- a free-standing (110) film of 6 cation layers cut from tetragonal (P42/nmc) ZrO2, indexed on a 3.6 × 3.6 × 5.2 Å cell, with 1 NH3 taken up on each face per 26 Å² cell: HSE06 on r2SCAN+rVV10 geometries (remark: not checked against measurements; the bare film is only metastable; it may have no barrier to the lower form; sensitive to the arrangement of H; only metastable) change in ionisation energy from the bare film (from the bulk band edge, mean of both faces) -1.43 eV
- free-standing (100) slab of tetragonal (P42/nmc) Hf0.5Zr0.5O2 with 8 cation layers, indexed on a 3.6 × 3.6 × 5.2 Å cell, Hf and Zr in alternate planes, with 5 H2O taken up on each face per 37 Å² cell: r2SCAN+rVV10 (remark: not checked against measurements; the bare film is only metastable; it may have no barrier to the lower form; some molecules are loosely bound and turn easily; sensitive to the arrangement of H; only metastable) change in ionisation energy from the bare film (from the bulk band edge, mean of both faces) -1.22 eV